Computed values

a-HfO2 (6.7 OH/nm²), reaction O-H* + Hf(NO3)4 → O-Hf(NO3)3* + HNO3, 1.19 nm² surface unit cell by ωB97M-V//r2SCAN+rVV10 (remark: not checked against measurements; one patch of a glass that a learned potential made) => energy of the adsorbed products relative to the separated reactants -1.90 eV, ΔE, separated reactants → separated products -1.44 eV, desorption energy E_des of the gas-phase product 0.46 eV
bare W(110), reaction [C5H4N]* + Mo(CO)6 → [C5H4N]Mo(CO)5* + CO at a full inhibitor layer of pyridine (bound by pyridine → C5H4N* + ½ H2; 4.7 per nm²), less one molecule per cell,, 1.48 nm² cell by optB88-vdW//r2SCAN+rVV10 (remark: not checked against measurements; other bonds change too) => ΔE, separated reactants → separated products -0.79 eV
amorphous Si3N4 surface with 4.3 NH2 nm⁻² and 4.3 NH nm⁻², reaction [C5H7O2]* + HfCl4 → Cl* + [C5H7O2]HfCl3 at a full inhibitor layer of acetylacetone (enol) (bound by Hacac + NH2* → C5H7O2* + NH3; 3.4 per nm²), less one molecule per cell,, 1.16 nm² surface unit cell by optB88-vdW//r2SCAN+rVV10 (remark: not checked against measurements; its edge-sharing tetrahedra may be unusually reactive; one patch of a glass that a learned potential made; the separated products may be too high; the slab has a lower form) => ΔE, separated reactants → separated products -0.15 eV
surface reaction BH2OH_ads → BHOH_ads + H_ads on single-crystal Mo(321) by rev-vdW-DF2 (remark: not checked against measurements) => reaction energy with each species adsorbed separately -0.53 eV